DFT results

HSE06 hybrid DFT predicts that Tc on Ti's site in tetragonal SrTiO3 in I4/mcm (charge -1, spin 1, about C2h symmetry, nucleus: Ti with 6 O at 1.92 to 1.99 Å, 3.9 Å from the atom with the most spin, mean of 2 alike) (remark: hardly checked against measurements for such a metal; some of the distortion may be the host's own) has a principal ⁴⁷Ti hyperfine value (smallest in size) of 0.99 MHz, a principal ⁴⁷Ti hyperfine value (middle in size) of 1.38 MHz, a principal ⁴⁷Ti hyperfine value (largest in size) of 1.45 MHz and a core-polarization part of the isotropic ⁴⁷Ti hyperfine coupling of 0.73 MHz. HSE06 hybrid DFT predicts that the (S_O + Ti_Hf) complex in baddeleyite-type HfO2 (charge -1, spin 1/2, on the O site with 3 Hf at a mean 2.08 Å, about C1 symmetry, nucleus: Ti with 5 O at 1.91 to 2.20 Å and 1 S at 2.31 Å, part of the defect and with the most spin) (remark: transition-metal guests' couplings missed their lab check; much of the isotropic part may be the PAW potential's error; the orbital term is left out, and may be large) has a principal ⁴⁷Ti hyperfine value (smallest in size) of 12.7 MHz, a principal ⁴⁷Ti hyperfine value (middle in size) of 23.5 MHz, a principal ⁴⁷Ti hyperfine value (largest in size) of 68.4 MHz and a core-polarization part of the isotropic ⁴⁷Ti hyperfine coupling of 58.7 MHz. HSE06 hybrid DFT gives the (Ti_Mg + Va_O) complex in B1 MgO (charge 0, spin 1, about C4v symmetry, nucleus: Ti with 5 O at 2.14 to 2.27 Å, part of the defect and with the most spin) (remark: transition-metal guests' couplings missed their lab check; much of the isotropic part may be the PAW potential's error; the orbital term is left out, and may be large) a principal ⁴⁷Ti hyperfine value (smallest in size) of 9.48 MHz, a principal ⁴⁷Ti hyperfine value (middle in size) of 31.5 MHz, a principal ⁴⁷Ti hyperfine value (largest in size) of 31.5 MHz and a core-polarization part of the isotropic ⁴⁷Ti hyperfine coupling of 46.5 MHz. HSE06 hybrid DFT gives a vanadium dopant on a titanium site in anatase TiO2 (charge -1, spin 1, about C2v symmetry, nucleus: Ti with 6 O at 1.88 to 1.99 Å, 3.75 Å from the atom with the most spin, mean of 2 alike) (remark: hardly checked against measurements for such a metal) a principal ⁴⁷Ti hyperfine value (smallest in size) of 0.57 MHz, a principal ⁴⁷Ti hyperfine value (middle in size) of 0.60 MHz, a principal ⁴⁷Ti hyperfine value (largest in size) of 1.01 MHz and a core-polarization part of the isotropic ⁴⁷Ti hyperfine coupling of 0.40 MHz.